r²SCAN predicts that Mg₆TeS₅ (space group Cm) has an electron effective mass of 0.27 m_0.
MS1 predicts that CaCdOSe (space group P6₃mc) has an electron effective mass of 0.22 m_0.
r²SCAN gives LiFe₂IO₆ (space group R3) (remark: doubtful) an electron effective mass of 4.36 m_0.
BLYP predicts that RbMgP (space group P4/nmm) has an electron effective mass of 0.16 m_0.
HSE predicts that tin mercury sulfide (SnHgS₂) (space group C2) (remark: doubtful) has an electron effective mass of 0.21 m_0.
GGA-PBEsol predicts that Cs₂AcLaSe₂S₂ (space group P2/m) has an electron effective mass of 0.54 m_0.
mTASK gives sodium lithium telluride (NaLiTe) (space group F-43m) an electron effective mass of 0.41 m_0.
GGA-PBEsol predicts that silver lithium zinc telluride (AgLiZnTe₂) (space group P3m1) has an electron effective mass of 0.07 m_0.
HSE predicts that magnesium tin sulfide (Mg₄SnS₅) (space group Immm) has an electron effective mass of 0.36 m_0.
GGA-PBEsol predicts that mercury magnesium selenide (HgMg₃Se₄) (space group P-43m) has an electron effective mass of 0.13 m_0.
r²SCAN predicts that lithium hafnium rhodium germanide (LiHfRhGe) (space group F-43m) has an electron effective mass of 0.59 m_0.
r²SCAN gives calcium titanium oxide (CaTi₂O₅) (space group C2) an electron effective mass of 1.16 m_0.
MS0 gives magnesium niobium sulfide (MgNb₂S₆) (space group C2/m) an electron effective mass of 1.00 m_0.
DFT-LDA gives AlIn₃O₄F₄ (space group P3m1) an electron effective mass of 0.31 m_0.
N12 predicts that VGe₂I₆ (space group C2/m) (remark: doubtful) has an electron effective mass of 0.43 m_0.
r²SCAN gives Tl₂HfBr₂I₄ (space group C2/m) an electron effective mass of 1.13 m_0.
HLE17 predicts that CdSn₂O₂Br₂ (space group C2/m) has an electron effective mass of 0.52 m_0.
MS-B86bl gives Cs2MgPbS4 (space group I-42m) an electron effective mass of 0.78 m_0.
DFT-LDA gives strontium silver selenide (SrAg₂Se₂) (space group P-3m1) an electron effective mass of 0.08 m_0.
TASK predicts that Cu₂BrI (space group P4₂cm) (remark: doubtful) has an electron effective mass of 0.53 m_0.
r²SCAN gives AlSiO₃ (space group P-31m) (remark: doubtful) an electron effective mass of 2.42 m_0.
GGA-PBEsol predicts that magnesium bismuth hafnium oxide (MgBi₂HfO₆) (space group R3) has an electron effective mass of 0.70 m_0.
WC predicts that potassium lithium vanadium selenide (KLi₂VSe₄) (space group I-42m) has an electron effective mass of 0.93 m_0.
SCAN gives cesium magnesium cadmium phosphide (CsMg₂Cd₂P₃) (space group P4mm) an electron effective mass of 0.31 m_0.
DFT-LDA predicts that strontium calcium tungsten oxide (SrCaW₂O₈) (space group I-4) (remark: doubtful) has an electron effective mass of 2.96 m_0.
HLE17 predicts that RbCaSbBr6 (space group P312) has an electron effective mass of 2.03 m_0.
r²SCAN predicts that Ba₂ZnTe₂F₂ (space group P-4m2) has an electron effective mass of 0.29 m_0.
r²SCAN gives potassium barium molybdenum oxide (K₂BaMo₂O₈) (space group R-3m) an electron effective mass of 2.60 m_0.
GGA-PBEsol predicts that CsRbSb2F8 (space group C2) has an electron effective mass of 1.60 m_0.
GGA-PBEsol gives potassium tin selenide (KSnSe₃) (space group P-1) an electron effective mass of 0.47 m_0.
r²SCAN+rVV10 gives Al3AsSb2 (space group P-4m2) an electron effective mass of 0.20 m_0.
DFT-LDA predicts that NaAgZnSnS4 (space group I-4) has an electron effective mass of 0.18 m_0.